## tetragonal zircon BiVO4
r²SCAN-L results
calculated widest gap near the Fermi level: 2.833 eV
calculated gap between filled and empty levels: 2.833 eV

## Nb2MoAlC2 (P3m1), neutral Al vacancy (next to 6 Al, 3 Mo and 3 Nb), 48-atom cell, from the pure elements
vdW-DF2 results
remark: doubtful: it includes the strain energy of another functional's geometry
formation energy: 1.7 eV

## Ga1 Ge3 Ti2 (Amm2, orthorhombic)
PET-OMAD-S (machine-learned potential) results
formation energy: -0.5 eV per atom

## Al1 Y2 Zn2, (100) slab, ~10 Å thick, indexed on the ordered crystal's axes, outermost Y replaced by Sc
HSE12s results
density of states within about 0.2 eV of the Fermi level: 0.753 states/eV per atom

## Ge1 Nb1 Ti1 (10-10) surface (P-62m, hexagonal), t_film = 11.9 Å
HSE results
calculated band gap: 0.0 eV

## ordered Mg0.5Hg0.5S (Cm, monoclinic)
r²SCAN results
electron effective mass: 0.20 electron masses

## rock-salt ScS (Fm-3m), Na substituting for Sc, 1 in 16
r²SCAN results
substitution energy: 0.4 eV

## TaV3Ga2C2 (P3m1), (11-20) surface, 5.9 Å film
r²SCAN results
work function: 3.8 eV